Calculated properties

transition-state theory on RPBE with r2SCAN+rVV10's prefactor gives a single Ti adatom on 1.5% biaxially tensile-strained Au(111) (remark: not checked against measurements; only a scale, as the barrier is under 3 kT) a rate per path of hopping in the easiest direction (25 °C) of 2.2e+11 s⁻¹, a rate per path of hopping in the easiest direction (100 °C) of 3.8e+11 s⁻¹, a rate per path of hopping in the easiest direction (250 °C) of 7.2e+11 s⁻¹ and a rate per path of hopping in the easiest direction (400 °C) of 1e+12 s⁻¹.
binary-encounter-Bethe (BEB) theory on Hartree-Fock orbitals with an ωB97M-V threshold predicts that gaseous PCl2(NiPr2) (name: dichloro(diisopropylamino)phosphine) (remark: not checked against measurements) has an electron energy at the peak of the ionization cross section of 74 eV.
optB86b-vdW gives a GaSe monolayer on a polar CuBiP2Se6 monolayer (cells: √3×√3 on 1×1, rotation: 30°, strained to fit: polar layer, its dipole: away from GaSe, its contact side: without Cu) (remark: not checked against measurements) a valence band maximum relative to the vacuum above of -5.810 eV and a conduction band minimum relative to the vacuum above of -4.671 eV.
PBE0-D3(BJ) on r2SCAN+rVV10 geometries gives one CO2 molecule in TiSi2O6 in non-crystalline form (remark: not checked against measurements; a learned potential made the glass; for the intact gas, which may also react with the glass; in some cells counted from a lower form of the glass) a barrier to permeation (highest point of the easiest path through the glass, relative to the free gas, median over 5 cells) of 1.03 eV and a barrier to diffusion (highest point of the easiest path through the glass, relative to the lowest site, median over 5 cells) of 1.50 eV.